DFT results

According to HSE06, Ca2LaTaO6 [C2/m] has a volume of 14.3 Å³/atom. According to PBEsol, Si substituting for Pd (site 1 of 2) in D022 TaPd3 [I4/mmm] (1 in 27) has a density of states within about 0.4 eV of the Fermi level of 0.402 states/eV per atom. According to r²SCAN, S on the Cl site in BaVO3Cl [Pnma] (sublattice concentration 1/8) (remark: doubtful: two programs disagree under PBEsol) has a largest spin moment on one atom of 0.770 μB. According to WC, a (010)-oriented surface of BaAgBiSe3 [P21/m] (d_slab = 8.5 Å) has an electron affinity of 3.33 eV. At the HSE06 level, HfAuIn [P-6m2] shows a calculated band gap of 0.00 eV. According to HSE06, the neutral Se vacancy in lead monoselenide [P-3m1] (supercell size: 36 atoms, chemical potential limit: Pb-rich) (remark: doubtful: it includes the strain energy of another functional's geometry) has a formation energy of 1.10 eV. At the HSE06 level, the (100) surface of BaHfWN4 [P21/m] (10.8 Å film) shows a mean distance to the nearest neighbour of 1.979 Å, a distance between the film's outermost nuclei of 10.15 Å and a shortest distance between two atoms of 1.802 Å. At the BLYP level, RhPdZnAl [P4mm] shows a density of states within about 0.2 eV of the Fermi level of 0.325 states/eV per atom and a mean Fermi velocity of 5.821 10⁵ m/s. According to PET-OMat-S (machine-learned potential), LaNi2GeSb [P4/nmm] has a bulk modulus of 103 GPa. At the HISS+SOC level, a (100)-oriented surface of KAuCl2 [C2/m] (d_slab = 12.2 Å) shows a calculated smallest direct gap of 5.611 eV. According to r²SCAN, a (101)-oriented surface of Ir5Pt [P4/mmm] (d_slab = 10.6 Å) has a work function of 5.09 eV. According to MACE-MPA-0 (machine-learned potential), copper(II) metasilicate [Pmma] (remark: not the ground state; doubtful: it includes the strain energy of another functional's geometry) has a formation energy of -1.96 eV/atom.